Calculated properties

1. Al-terminated γ-TiAl(110) bearing a NO adlayer, 1.37 nm² cell: optB88-vdW//rev-vdW-DF2 (remark: not checked against measurements; at best metastable in rev-vdW-DF2; a structure isn't fully relaxed) average E_ads at 11.0 adsorbates/nm², negative for exothermic adsorption -2.81 eV
2. interstitial Bi solute atom in organically modified silicate glass (SiCOH) with two methyl groups to every three Si, charge 0, mean over cells' lowest sites: DD-PBE0 on r²SCAN geometries (remark: not checked against measurements; the glass is a bond-switching model) insertion energy relative to an isolated Bi atom 0.30 eV
3. I substituting for one Nb atom at a depth of 0.7 Å in Si-terminated NbSi2(10-12), I relaxes off the site: rev-vdW-DF2 (remark: a host atom moved far off its site) I height above the topmost atoms of the clean surface 0.97 Å, I displacement from the ideal lattice site 2.03 Å, nearest I–Si separation 2.75 Å, nearest I–Nb separation 2.99 Å, partial charge on I from Bader analysis -0.34 e, maximum relaxation distance of any host atom 1.38 Å
4. Au(111) with its terrace covered by 7.7 F per nm², etch step *AuF2 + *F → AuF3(g) (the Au is an adatom, and takes F from the terrace), 1.16 nm² cell: RPBE//r²SCAN+rVV10 (remark: not checked against measurements; a higher saddle may lie on the way; a lower path may exist; a structure isn't fully relaxed) activation energy 0.56 eV, Ea,rev (from the adsorbed products) 0.52 eV
5. HfO2(-111) (monoclinic, fluorinated surface, 18.3 F/nm²), ligand transfer F* + BBr3 → Br* + BFBr2, which hands Br to a top Hf atom (originally bonded to 5 F and 3 O), 1.31 nm² cell: HSE06-D3(BJ)//r²SCAN+rVV10 (remark: r2SCAN+rVV10 missed its lab check on barriers; a lower path may exist; a surface atom is also pulled from its site; the product has a lower form; the starting site has a lower form; the surface is metastable, as it has a lower form) max_(i<j) (Ej − Ei) along the reaction path, including desorption 0.76 eV
6. the gas-phase dissociative electron attachment e⁻ + TeCl(OMe) → TeCl + OCH3⁻: r²SCAN-D4//ωB97X-D3(BJ) (remark: not checked against measurements) thermodynamic threshold energy at 0 K 0.66 eV
7. Si(111) with one H on each top Si atom, etch step (*Si)3SiF + HF(g) + H2O(g) → (*Si)2SiF2 + *SiH + H2O(g) (HF breaking the Si-Si back bond, with H2O as the proton's relay), 1.15 nm² cell: r²SCAN+rVV10 (remark: this method missed its lab check on barriers; a lower path may exist; other bonds change too) Ea from the adsorbed state 1.84 eV, transition-state energy relative to the separated reactants 1.02 eV, Ea,rev (from the adsorbed products) 1.86 eV
8. the asymmetric 22.6° grain boundary (13 -11 3)/(7 13 -9) (Σ13) in CsCl-type NiAl: RPBE (remark: not checked against measurements) EGB 1.08 J m⁻²
9. (001) superlattice composed of the perovskites SrTiO3 and SrHfO3, 1 and 1 cation planes in turn, stress-free, space group Pc, pseudocubic axes a ≤ b: DFT-PBEsol (remark: not checked against measurements; its symmetry isn't settled; omits the quantum motion that keeps real SrTiO3 non-polar) site-averaged Ti polar displacement δa 0.112 Å, average Ti polar off-centering along b 0.112 Å, mean polar off-centring of titanium along the c axis 0.011 Å
10. rutile tin dioxide (P4_2/mnm, no. 136), substitutional Si on the Sn site (Si_Sn), neutral, 1e20 defects/cm³, averaged over directions: PBEsol (partly with r²SCAN force constants) + T-matrix and Boltzmann transport (remark: the same calculation in r2SCAN missed its lab check) kL (T = 300 K, boundary scattering length 20 nm) 9.37 W m-1 K-1, kL (T = 300 K, boundary scattering length 100 nm) 16.7 W m-1 K-1, kL (T = 300 K, boundary scattering length 1000 nm) 25.3 W m-1 K-1
11. β-Ga2O3 (C2/m) with Zr on 8.33% of the Ga sites (3.2×10²¹ cm⁻³), periodic array of neutral dopants, site beside 6 O, at the undoped r2SCAN lattice, no spin-orbit coupling: LAK on r²SCAN geometries (remark: not checked against measurements) mean energy of the second-lowest Zr d level in the conduction band (above the valence band edge) 5.66 eV, bottom of the second-lowest Zr d level in the conduction band (above the valence band edge) 5.29 eV, top of the second-lowest Zr d level in the conduction band (above the valence band edge) 5.99 eV, filling of the second-lowest Zr d level in the conduction band 0.0 %, share on Zr of the second-lowest Zr d level in the conduction band 70 %
12. TiBr4 adsorbed on Ru(0001), with a full layer of H in fcc hollows, coverage 0.99 per nm², intact: r²SCAN+rVV10 deformation energy of the substrate 0.00 eV, adsorbate deformation energy 0.00 eV, interaction energy between the distorted adsorbate and distorted surface -0.58 eV, dispersion component of the adsorption energy from the nonlocal correlation functional -0.46 eV, ΔZPE_ads 0.00 eV, highest-frequency harmonic mode of the adsorbate 396 1/cm
13. substitutional N at the O site in amorphous InGaZnO4, at an O site originally bonded to Ga at 1.85 Å, Zn at 2.05 Å, In at 2.16 Å, In at 2.55 Å: DFT-r2SCAN (remark: a learned potential made the glass; not checked against measurements, and a related check on crystals missed; one site in one model) transition level ε(+1/−1) measured from the VBM 0.60 eV
14. aluminum phosphide (AlP) (F-43m, no. 216), Sb substituting for Al at an intrinsic stacking fault (ISF) on (111), charge 0, relative to its site in the bulk: PBEsol on rescaled r²SCAN geometries (VASP) (remark: not checked against measurements) E_site at d = 0.4 Å from the fault center (cation-face side, hexagonal layer) -0.221 eV, E_site (hexagonal stacking, 2.8 Å from the fault midplane toward the anion face) -0.042 eV
15. Ga2O3 in the amorphous state, Ga atom (bonded to 4 O; 3.34 Å from the defect) at an O vacancy holding two H (charge +2; as one H on metal and a hydroxyl; the missing O was bonded to 3 Ga; nearest metals Ga at 1.8 Å, Ga at 1.9 Å, Ga at 2.4 Å, Ga at 3.1 Å and Ga at 3.5 Å): DFT-r2SCAN (remark: such values missed their lab check; a learned potential made the glass) NQCC C_Q for Ga-71 -18.0 MHz, electric field gradient asymmetry parameter 0.63
16. aqueous cleavage of the Si-Si bond of SiH2(OH)-SiH2BH3⁻ (a cluster model of boron-doped silicon) by HF2⁻, 3 further explicit waters, etchant at 1 mol/L, associative path: DLPNO-CCSD(T)/CBS//B3LYP-D4 plus ωB97M-V/SMD solvation (remark: this method missed its lab check; continuum solvation is poor at so high a charge) Gibbs energy of activation at 25 °C taken as the largest increase from the reactants or any preceding minimum 143.0 kJ/mol, log₁₀(k_TST/s⁻¹) per bond (25 °C, [etchant] = 1 M) -12.3
17. amorphous SiO2 surface at a coverage of 4.1 OH per nm², Sn atom (in C2H6NSn; bonded to N, and to 3 O of the surface) of the adsorbed product of the step O-H* + (O)2Sn(NMe2)2* → (O)3Sn(NMe2)* + HNMe2 (earlier: Sn(NMe2)4 binds at O-H and loses NMe2 as HNMe2, then the grafted group loses NMe2 as HNMe2 to another O-H), coverage 0.69 per nm²: HSE06 ΔSCF on r²SCAN+rVV10 geometries (remark: not checked against measurements; one small patch, and a learned potential made the glass; the surface is metastable, as it has a lower form; the product may have lower forms) core-level Sn 3d5/2 binding-energy shift (relative to Sn bonded to 4 N in gaseous Sn(NMe2)4) 1.99 eV
18. tetragonal (P42/nmc) HfO2 with Ti on 6.25% of the cation sites, clamped to the polar phase's (111) plane at +1% biaxial strain, in its own lowest orientation, one quasi-random Hf30Ti2O64 cell: DFT (LDA) (remark: not checked against measurements; the tetragonal cell is distorted, and is tetragonal only on average) shortest edge length of the pseudo-cubic unit cell 4.982 Å, pseudocubic lattice parameter bpc, with apc ≤ bpc ≤ cpc 5.018 Å, length of the longest pseudocubic cell edge 5.126 Å
19. gas-phase dissociation SiMe2(SiH3) → SiMe2 + SiH3: ωB97M-V//ωB97X-D3(BJ) (remark: not checked against measurements) bond cleavage energy at 0 K 2.15 eV
20. a-Al2O3 with a surface OH coverage of 7.2 per nm², reaction O-H* + Mo(NtBu)2(NMe2)2 → O-Mo(NtBu)2(NMe2)* + HNMe2 (Mo(NtBu)2(NMe2)2 = bis(tert-butylimido)bis(dimethylamido)molybdenum) at a full inhibitor layer of butylphosphonic acid (bound by BuPO3H2 + OH* → PC4H10O3* + H2O; 5.4 per nm²), 1.11 nm² cell, gas at 10 Pa: transition-state theory on ωB97M-V//r²SCAN+rVV10 (remark: not checked against measurements; crowded by its periodic images; from a constrained structure, not a true saddle; one patch of a glass that a learned potential made; the reference layer relaxed to a lower form; the slab has a lower form; with estimated vibrations) log10 of the rate constant from the adsorbed state in s⁻¹ at 250 °C -159.4
21. amorphous Si40C44H60 (SiC:H, [H] = 42 at.%), reaction Si-H + NH3 → Si-NH2 + H2 of one molecule with one Si-H bond, at one 1.49 Å bond picked for a low transition state, with the attacked Si bonded to 1 H and 3 C, and the leaving H to 1 Si: rev-vdW-DF2 on r²SCAN+rVV10 geometries (remark: barely checked against measurements; the glass is a bond-switching model; probably about 0.2 eV too low, to judge by coupled cluster on molecules; the highest of 2 saddles) E(TS) − E(free molecule) − E(empty glass) 1.07 eV, activation energy relative to the molecule's lowest-energy state next to the bond 1.38 eV
22. bare Mo(110), HfCl4 adsorbed on a full inhibitor layer of acetic acid (bound by AcOH → C2H3O* + O* + ½ H2; 3.9 per nm²), 1.54 nm² cell: transition-state theory on rev-vdW-DF2//r²SCAN+rVV10 (remark: not checked against measurements; with estimated vibrations) Arrhenius Ea for molecular desorption at 250 °C 1.33 eV, lg(k_des/s⁻¹), molecular desorption, T = 150 °C 1.3, lg(k_des/s⁻¹), molecular desorption, T = 250 °C 4.3, lg(k_des/s⁻¹), molecular desorption, T = 350 °C 6.4
23. Pt(111) (clean surface), reaction HfCpCl3 → Hf(C5H5)Cl2* + Cl* (HfCpCl3 = trichloro(cyclopentadienyl)hafnium), 1.07 nm² cell, gas at 10 Pa: transition-state theory on optB88-vdW//r²SCAN+rVV10 (remark: r2SCAN+rVV10 missed its lab check on sticking probabilities; its electronic state is in doubt; the product can fall back, so it assumes a further step that takes 1 s) log₁₀ of the net reaction rate per surface site (s⁻¹) at 150 °C, side reactions ignored 1.5, log₁₀ of the net reaction rate per surface site (s⁻¹) at 250 °C, side reactions ignored 0.4, log₁₀ of the net reaction rate per surface site (s⁻¹) at 350 °C, side reactions ignored -1.8, log₁₀ of the net reaction rate per surface site (s⁻¹) at 450 °C, side reactions ignored -3.5
24. bare Cu(111) slab, As atom (bonded to 3 Cu of the surface) of reacted AsCl3 (split into As (on Cu) and 3 × Cl (on Cu)), coverage 1.14 per nm²: RPBE ΔSCF on r²SCAN+rVV10 geometries (remark: its lab check passed, but had no case like this; its calibration, in a metal, may not carry over; other products may be lower) binding energy of the As 3d5/2 photoemission line (zero at the Fermi level, calibrated using one measured line) 40.12 eV
25. polar tetragonal (P4mm) PbTiO3(001) slab between the (001) faces of two short-circuited iridium electrodes, 17 cation planes thick, ending in PbO, fcc Ir strained to fit the film, abrupt single-domain model: PBEsol with a finer k-mesh on r²SCAN+rVV10 geometries (remark: the same calculation in r2SCAN+rVV10 missed its lab check; includes any change in the interface's bonding) n-type Schottky barrier for P away from the electrode relative to P toward it -0.20 eV
26. a-TiO2 with a surface OH coverage of 4.1 per nm², bis(tert-butylimido)bis(dimethylamido)molybdenum adsorbed, 1.46 nm² cell: r²SCAN+rVV10 (remark: one patch of a glass that a learned potential made) d_min(N_molecule–Ti_surface) 2.25 Å, d_min(Mo_molecule–O_surface) 2.45 Å, largest Mo-N bond stretch on adsorption 8 %, net charge of the adsorbed molecule by Bader charge analysis 0.28 e
27. A-lanthanum oxide, vacant O site (Va_O), charge -2, spin 1, on the O site with 4 La at a mean 2.39 Å, about C3v symmetry, nucleus: O with 4 La at 2.31 to 2.44 Å, 2.42 Å from the atom with the most spin, mean of 3 alike: DFT-HSE06 ¹⁷O A_iso -1.53 MHz, b(¹⁷O) in A∥ = a + 2b -1.74 MHz, ¹⁷O quadrupole coupling constant 1.21 MHz, asymmetry parameter η 0.72, spin-up minus spin-down electron count in the atom's Voronoi cell 0.134 electrons, l = 1 component of the spin population in the atom's PAW sphere 0.022 electrons
28. SiH3(NEt2) adsorbed on a free monolayer of MoS2, coverage 0.72 per nm², intact: r²SCAN+rVV10 (remark: not checked against measurements) adsorption energy, defined as E(adsorbate/surface) − E(surface) − E(free adsorbate) -0.51 eV
29. the gas-phase reaction Ru(EtCp)Et(CO)2 → Ru(EtCp)(CO)2 + Et: ωB97M-V//PBE0-D3(BJ) in PySCF (remark: not checked against measurements) BDE at 298 K 220.5 kJ/mol
30. Al(CH3)2Cl* → Al(CH3)2* + Cl* on W(110): harmonic transition-state theory on r²SCAN+rVV10//rev-vdW-DF2 (remark: the same calculation in rev-vdW-DF2 missed its lab check on barriers; it probably has a faster way to split) log10 of the forward rate coefficient in s⁻¹ at 200 °C 12.1, log10 of the forward rate coefficient in s⁻¹ at 300 °C 12.2, log10 of the forward rate coefficient in s⁻¹ at 400 °C 12.3, log10 of the backward rate constant in site⁻¹ s⁻¹ at 300 °C and unit coverages 8.4, base-10 logarithm of the reactive sticking coefficient at 300 °C 0.0
31. (31-43) twin grain boundary in WC-structure MoP: DFT-PBEsol (remark: not checked against measurements) EGB 1.790 J m⁻²
32. zinc-blende SiGe, vacancy–P defect pair (Va_Si–P_Ge), an ordered alloy, in its lowest form at each charge: DFT-HSE06 (remark: a charge isn't stable at this strain; not checked against measurements) change in defect formation energy at -2% biaxial strain in the (001) plane, most favorable orientation, charge state +1, Fermi level at the VBM -346 meV